| Compound | Symmetry | Method | Remark | DD-RSH-CAM ionization energy (IE) of the lowest-energy facet [eV] | EA (DD-RSH-CAM) [eV] |
|---|---|---|---|---|---|
| (1 1 2) Zn₂SiS₄ surface | I4̄ | DD-RSH-CAM, as a correction to r²SCAN | about 1.1 eV less on a face of like energy | 7.90 | 3.44 |